Formula; Space group; Theory; Result
Ca2NiNbO6; P21/m; r2SCAN+U; "first-neighbor distance r(Nb–O) 1.96 angstrom; first-neighbor distance r(Ni–O) 1.98 angstrom; first-neighbor distance r(Ca–O) 2.31 angstrom"
ScZr2Rh2; Cmcm; r²SCAN; "first-neighbor distance r(Zr–Rh) 2.75 angstrom; first-neighbor distance r(Sc–Rh) 2.84 angstrom"
RbHSeO4; P212121; r²SCAN; "first-neighbor distance r(H–O) 1.02 angstrom; first-neighbor distance r(Se–O) 1.62 angstrom; first-neighbor distance r(Rb–O) 2.92 angstrom"
Fe2As2O7·2H2O; P21/c; r2SCAN+U; "first-neighbor distance r(H–O) 0.97 angstrom; first-neighbor distance r(As–O) 1.66 angstrom; first-neighbor distance r(Fe–O) 2.04 angstrom"
C7H7ClN2O3; C2/c; r2SCAN+rVV10; first-neighbor distance r(H–Cl) 1.92 angstrom
CeAm3O8; R-3m; r²SCAN; "first-neighbor distance r(Am–O) 2.31 angstrom; first-neighbor distance r(Ce–O) 2.34 angstrom"
Sc6MgMn2; Immm; r²SCAN; "NN Mn–Mn separation 2.29 angstrom; first-neighbor distance r(Sc–Mn) 2.70 angstrom; first-neighbor distance r(Sc–Mg) 3.02 angstrom"
TlV2O6; C2/m; r²SCAN; "first-neighbor distance r(V–O) 1.62 angstrom; first-neighbor distance r(Tl–O) 2.40 angstrom"
Sr2PuO4; Pbam; r²SCAN; "first-neighbor distance r(Pu–O) 2.17 angstrom; first-neighbor distance r(Sr–O) 2.49 angstrom"
EuY2Si3O10; P-1; r²SCAN; "first-neighbor distance r(Si–O) 1.60 angstrom; first-neighbor distance r(Y–O) 2.18 angstrom; first-neighbor distance r(Eu–O) 2.49 angstrom"
Zr3MnGa3Ge2; P-62m; r²SCAN; "first-neighbor distance r(Mn–Ga) 2.53 angstrom; first-neighbor distance r(Ga–Ge) 2.63 angstrom; first-neighbor distance r(Zr–Mn) 2.65 angstrom"
CaLa2Ag2; P4/mbm; r²SCAN; "NN Ag–Ag separation 3.11 angstrom; first-neighbor distance r(La–Ag) 3.24 angstrom; first-neighbor distance r(Ca–Ag) 3.40 angstrom"
Ba6BiSe4; Cmcm; r2SCAN+rVV10; "first-neighbor distance r(Ba–Se) 3.23 angstrom; first-neighbor distance r(Ba–Bi) 3.53 angstrom"
Ti2Ni4GaAl; P-3m1; r²SCAN; "first-neighbor distance r(Ni–Al) 2.39 angstrom; first-neighbor distance r(Ni–Ga) 2.39 angstrom; first-neighbor distance r(Ti–Ni) 2.55 angstrom"
Sr2FeAuO6; C2/m; r2SCAN+U; "first-neighbor distance r(Fe–O) 1.97 angstrom; first-neighbor distance r(Au–O) 2.01 angstrom; first-neighbor distance r(Sr–O) 2.50 angstrom"
Cr3CoIr4; I4/mmm; r²SCAN; "first-neighbor distance r(Co–Ir) 2.61 angstrom; first-neighbor distance r(Cr–Ir) 2.61 angstrom"
IrPTe; Pca21; r²SCAN; "first-neighbor distance r(Ir–P) 2.39 angstrom; first-neighbor distance r(P–Te) 2.52 angstrom"
Ca4Ag2Au; R-3m; r²SCAN; "first-neighbor distance r(Ca–Ag) 3.13 angstrom; first-neighbor distance r(Ca–Au) 3.13 angstrom"
TaVMoO6; P-31c; r2SCAN+U; "first-neighbor distance r(Ta–O) 1.99 angstrom; first-neighbor distance r(V–O) 2.01 angstrom; first-neighbor distance r(Mo–O) 2.06 angstrom"
La2Rh3PtSn4; P-4m2; r²SCAN; "first-neighbor distance r(Rh–Sn) 2.57 angstrom; first-neighbor distance r(Pt–Sn) 2.66 angstrom; first-neighbor distance r(La–Sn) 3.47 angstrom"
CsSi3O6(OH); P212121; r²SCAN; "first-neighbor distance r(H–O) 1.06 angstrom; first-neighbor distance r(Si–O) 1.57 angstrom; first-neighbor distance r(Cs–O) 3.02 angstrom"
AuGe5Te4; Cm; r2SCAN+rVV10; "first-neighbor distance r(Au–Ge) 2.58 angstrom; first-neighbor distance r(Ge–Te) 2.76 angstrom"
FrMgAlF6; Imma; r²SCAN; "first-neighbor distance r(Al–F) 1.79 angstrom; first-neighbor distance r(Mg–F) 1.95 angstrom; first-neighbor distance r(Fr–F) 3.05 angstrom"
Au8AlSn2; C2/m; r²SCAN; "first-neighbor distance r(Au–Al) 2.58 angstrom; NN Au–Au separation 2.77 angstrom; first-neighbor distance r(Au–Sn) 2.80 angstrom"